First-principles data

Formula  Space group  Method  Remark  Energy of mixing from ZnGa2Po4 and ZnGa2Te4 in the Fmm2 structure [meV/atom]
ZnGa2PoTe3  #8  LDA  doubtful: it includes the strain energy of another functional's geometry  1.268